Computed values

[r2SCAN+rVV10] C15H18O4S in P-1, No. 2: distance to the next valence band = 0.04 eV